First-principles data

Formula & System & Functional & net spin magnetic moment per cell [μ_B] & max. atomic spin moment ms [μ_B] \\
\hline
thortveitite-type Sc2Ge2O7 & rhenium-on-germanium substitution (Re(Ge)), substitution level 1/6 & r2SCAN+D3(BJ) & 1 & 0.516 \\